Calculated properties

r²SCAN+rVV10 gives the reaction Zn(acac)* + F* + Hacac(g) → Zn(acac)2* + HF(g) at a top Zn atom (originally bonded to 4 F and 1 O) on fluorinated wurtzite ZnO (10-10) surface with an F coverage of 11.9 nm⁻² (surface unit cell of 1.34 nm²) (remark: not checked against measurements; crowded by its periodic images; the surface is metastable, as it has a lower form) a ligand uptake energy (negative = exothermic) of -0.60 eV.

RPBE//r²SCAN+rVV10 gives the reaction Co(tfac)* + Htfac(g) → Co(tfac)2* + 0.5 H2(g) (tfac = trifluoroacetylacetonate) at the added Co atom (originally bonded to 3 Co) on Co(0001) with an adatom (surface unit cell of 1.31 nm²) (remark: not checked against measurements; crowded by its periodic images) a ligand uptake energy (negative = exothermic) of 0.42 eV.